Calculated properties

compound	symmetry	functional	remark	ΔE_mix vs. Fm-3m K3CoF6 and Fm-3m Na3CoF6 [meV per atom]
K2NaCoF6	F-43m	PBE+U	doubtful: it includes the strain energy of another functional's geometry	55.15